First-principles data

Calculations on a (001)-oriented film of SrS (about 9 Å thick, with Pb for the outermost Sr) with PBE+D3(BJ) yield an ionization potential of 4.35 eV.
Calculations on Sr2ZrTiO6 (100) [I4/m, no. 87] (5.7 Å film) with vdW-DF-C09 yield an ionization potential of 5.23 eV.